Within rev-vdW-DF2, the reaction BN(C(CH3)(NCH(CH3)2))(CH(CH3)2)* → iPr-amd* + B* on Co(0001) (iPr-amd: N,N'-diisopropylacetamidinate) (remark: this method missed its lab check) is found to have a forward activation barrier from the adsorbed reactant of 1.69 eV.

An O atom (bonded to 3 In; 3.14 Å from the defect) at an O vacancy holding one H (charge -1; as H on metal; the missing O was bonded to 3 In and 1 Zn; nearest metals Ga at 1.6 Å, In at 1.7 Å, In at 2.4 Å, Zn at 3.0 Å and In at 3.6 Å) in a-InGaZnO (In:Ga:Zn = 2:1:1) was studied in DFT-r2SCAN (remark: not checked against measurements; a learned potential made the glass; metals trap two of the electrons, and in HSE06 such forms are almost never as stable as charge +1; without the cell's charged background, about 0.2 eV higher per unit of positive charge; with the core hole its sign may differ), where its initial-state oxygen 1s core-electron binding energy minus its mean value in the film without defects equals -0.41 eV and its initial-state contribution to the O 1s binding energy shift, referenced to the same atom with no defect present equals -0.08 eV.